DFT results

KY2CuTe4 (space group #160) by r²SCAN+rVV10 → magnetization M 0.00 μB per atom